Simulation summary

- cyclo[C(C(C)(CH))CHCHCCHCH]* on Ru(101̄1): r²SCAN+rVV10//rev-vdW-DF2 (remark: the same calculation in rev-vdW-DF2 missed its lab check) energy of formation from CH₄(g) and H₂(g) 9.04 eV